Simulation summary

formula	case	method	remark	portion of the band attributable to the stated motion [%]
alpha-cristobalite SiO2 (101) surface carrying 4.9 × 10¹⁴ single silanols/cm²	band of the bend of NH bonded to Hf and N (mixed with the rock of CH3 bonded to N; the higher in wavenumber of 2 such; one mode per cell) at the reacting site after the step O-HfCl3* + Me2NNH2 → O-HfCl2(NHNMe2)* + HCl (earlier: HfCl4 binds at O-H and loses Cl as HCl), slab model with a cell area of 1.6 nm²	r2SCAN+rVV10	the product may have lower forms	61